{"formula": "T′-lanthanum copper oxide", "sg": "#139", "case": "(100) facet, 9.9 Å slab", "xc": "r²SCAN", "density of states within about 0.2 eV of the Fermi energy [states/eV per atom]": 0.121}
{"formula": "cobalt zinc silicide (Co3ZnSi5)", "sg": "#156", "case": "(11-20) facet, 7.6 Å slab", "xc": "WC", "density of states within about 0.2 eV of the Fermi energy [states/eV per atom]": 0.547}